Computed values

With DFT (LDA), we obtain for Cd3Zn2Se2Te3 in Imm2 (-1% biaxial strain in the (010) plane) an energy relative to the unstrained cell of 1.526 meV/atom and a mean in-plane stress, positive in tension of -0.864 GPa.
With DFT-r2SCAN, we obtain for trigonal Ga<sub>5</sub>InP<sub>3</sub>Sb<sub>3</sub> in P3m1, trigonal (-3% (11-20) biaxial strain) an energy relative to the unstrained cell of 19.65 meV/atom and a mean in-plane stress, positive in tension of -3.978 GPa.
With DFT-r2SCAN, we obtain for trigonal Mg<sub>3</sub>STe<sub>2</sub> in P-3m1, trigonal ((10-10) plane strained biaxially by +2%, remaining dimensions unchanged) an energy relative to the unstrained cell of 7.633 meV/atom and a mean in-plane stress, positive in tension of 2.502 GPa.
Calculations on tetragonal Cs<sub>2</sub>F<sub>4</sub>Sr in I4/mmm, tetragonal (+0.5% (001) biaxial strain) with DFT-PBEsol yield an energy relative to the unstrained cell of 0.254 meV/atom and a mean in-plane stress, positive in tension of 0.343 GPa.
With PET-OMat-S (machine-learned potential), we obtain for cubic Fe<sub>3</sub>Si in Fm-3m, cubic (under uniaxial strain of -2.4% in the [001] direction) an energy relative to the unstrained cell of 3.322 meV/atom and a uniaxial stress, positive in tension of -4.101 GPa.
With DFT (LDA), we obtain for Mg3V2O8 in Cmce (+1.5% biaxial strain in the (100) plane) an energy relative to the unstrained cell of 3.708 meV/atom and a mean in-plane stress, positive in tension of 3.565 GPa.
With DFT-r2SCAN, we obtain for monoclinic AlB<sub>2</sub>GaN<sub>4</sub> in Pm, monoclinic ((010) plane strained biaxially by +3%, remaining dimensions unchanged) an energy relative to the unstrained cell of 31.61 meV/atom and a mean in-plane stress, positive in tension of 19.70 GPa.
With DFT-PBEsol, we obtain for tetragonal SiS2 in I-42d (+2.25% uniaxial strain along [110]) an energy relative to the unstrained cell of 0.865 meV/atom and a uniaxial stress, positive in tension of 0.579 GPa.
With EAM (force field), we obtain for TaFePtPd in I-4m2 (+1% biaxial strain in the (001) plane) (remark: doubtful: it relaxed to a cell whose proportions differ from the given one's by over 8%) an energy relative to the unstrained cell of 0.785 meV/atom and a mean in-plane stress, positive in tension of 0.824 GPa.
Calculations on Mn3Si in Fm-3m (-1.2% uniaxial strain along [001]) with PET-OMat-S (machine-learned potential) yield an energy relative to the unstrained cell of 1.301 meV/atom and a uniaxial stress, positive in tension of -3.095 GPa.
With DFT-r2SCAN, we obtain for orthorhombic AlAsGaN in P222<sub>1</sub>, orthorhombic (-2% (010) biaxial strain) an energy relative to the unstrained cell of 6.596 meV/atom and a mean in-plane stress, positive in tension of -3.307 GPa.
With PET-OMAD-S (machine-learned potential), we obtain for rock-salt SrS in Fm-3m (+0.8% uniaxial strain along [111]) an energy relative to the unstrained cell of 0.305 meV/atom and a uniaxial stress, positive in tension of 0.485 GPa.
With EAM (force field), we obtain for monoclinic Ag<sub>2</sub>Au<sub>3</sub> in C2/m, monoclinic (-1.2% (001) biaxial strain) an energy relative to the unstrained cell of 1.933 meV/atom and a mean in-plane stress, positive in tension of -1.582 GPa.
Calculations on scheelite-type O<sub>4</sub>ScV in I4<sub>1</sub>/a, tetragonal (+0.75% (001) biaxial strain) with vdW-DF2 yield an energy relative to the unstrained cell of 0.150 meV/atom and a mean in-plane stress, positive in tension of 2.021 GPa.
With DFT-PBEsol, we obtain for tetragonal GeO<sub>8</sub>Zr<sub>3</sub> in I-42m, tetragonal (-1% (110) biaxial strain) an energy relative to the unstrained cell of 2.441 meV/atom and a mean in-plane stress, positive in tension of -3.644 GPa.
With rSCAN, we obtain for cubic AlCu in Pm-3m, cubic (+1.6% (001) biaxial strain) (remark: doubtful) an energy relative to the unstrained cell of -4.625 meV/atom.
Calculations on CaAl2C2 in P-3m1 (-2.4% biaxial strain in the (0001) plane) with DFT-PBEsol yield an energy relative to the unstrained cell of 17.59 meV/atom and a mean in-plane stress, positive in tension of -9.425 GPa.
With MACE-MPA-0 (machine-learned potential), we obtain for cubic CoSn<sub>2</sub> in Fm-3m, cubic ((001) plane strained biaxially by +1%, remaining dimensions unchanged) an energy relative to the unstrained cell of 2.613 meV/atom and a mean in-plane stress, positive in tension of 2.069 GPa.
With LAK, we obtain for Mg3ZnO4 in P-6m2 (-0.75% biaxial strain in the (0001) plane) an energy relative to the unstrained cell of 1.227 meV/atom and a mean in-plane stress, positive in tension of -2.155 GPa.
With DFT-PBEsol, we obtain for tetragonal AlCuMg<sub>2</sub>Se<sub>4</sub> in I-42m, tetragonal (-3% (100) biaxial strain) an energy relative to the unstrained cell of 7.987 meV/atom and a mean in-plane stress, positive in tension of -1.840 GPa.
With r2SCAN+D3(BJ)-ATM, we obtain for orthorhombic K<sub>2</sub>Li<sub>2</sub>Se<sub>4</sub>Ti in C222, orthorhombic ([100], [001] shear strain component = +2.25%) an energy relative to the unstrained cell of 0.547 meV/atom and a shear stress of 0.296 GPa.
With MACE-MPA-0+D3(BJ) (machine-learned potential), we obtain for beta-GaS (under uniaxial strain of -0.75% in the [0001] direction) an energy relative to the unstrained cell of 0.119 meV/atom and a uniaxial stress, positive in tension of -0.247 GPa.
Calculations on tetragonal HfO<sub>8</sub>Si<sub>2</sub>Zr in I-4, tetragonal (-1.2% (001) biaxial strain) with DFT-PBEsol yield an energy relative to the unstrained cell of 4.475 meV/atom and a mean in-plane stress, positive in tension of -6.218 GPa.
With DFT-PBEsol, we obtain for monoclinic O<sub>4</sub>TiZr in C2, monoclinic (-3% (001) biaxial strain) an energy relative to the unstrained cell of 14.67 meV/atom and a mean in-plane stress, positive in tension of -6.242 GPa.
Calculations on ScSnSbTe4 in R3m (-2% uniaxial strain along [0001]) with SCAN+rVV10 yield an energy relative to the unstrained cell of 1.747 meV/atom and a uniaxial stress, positive in tension of -0.847 GPa.
Calculations on orthorhombic Al<sub>2</sub>As<sub>3</sub>Ga<sub>2</sub>Sb in Pmm2, orthorhombic (+1.5% (001) biaxial strain) with MACE-MPA-0+D3(BJ) (machine-learned potential) yield an energy relative to the unstrained cell of 2.590 meV/atom and a mean in-plane stress, positive in tension of 1.113 GPa.
Calculations on tetragonal CaCl<sub>4</sub>CsRb in I4mm, tetragonal (+1.2% (001) biaxial strain) with MS2 yield an energy relative to the unstrained cell of 1.604 meV/atom and a mean in-plane stress, positive in tension of 0.535 GPa.
Calculations on ZnAl2O4 spinel in Fd-3m (-3% biaxial strain in the (110) plane, other dimensions held) with r2SCAN+D3(BJ)-ATM yield an energy relative to the unstrained cell of 28.94 meV/atom and a mean in-plane stress, positive in tension of -17.52 GPa.
With PET-OMat-S (machine-learned potential), we obtain for orthorhombic Al<sub>3</sub>AsNP in Imm2, orthorhombic (under uniaxial strain of +0.5% in the [010] direction) an energy relative to the unstrained cell of 0.206 meV/atom and a uniaxial stress, positive in tension of 0.753 GPa.
With SevenNet-l3i5 (machine-learned potential), we obtain for rhombohedral Cu<sub>3</sub>Pt<sub>2</sub> in R-3m, rhombohedral (+2.4% (0001) biaxial strain) an energy relative to the unstrained cell of 15.94 meV/atom and a mean in-plane stress, positive in tension of 7.399 GPa.
Calculations on Mn2Co3Al in Cmmm (+1.5% biaxial strain in the (100) plane) with MACE-MPA-0 (machine-learned potential) yield an energy relative to the unstrained cell of 5.347 meV/atom and a mean in-plane stress, positive in tension of 4.697 GPa.
With SevenNet-l3i5 (machine-learned potential), we obtain for rhombohedral F<sub>6</sub>GaV in R-3, rhombohedral ((0001) plane strained biaxially by +2.25%, remaining dimensions unchanged) an energy relative to the unstrained cell of 2.362 meV/atom and a mean in-plane stress, positive in tension of 1.251 GPa.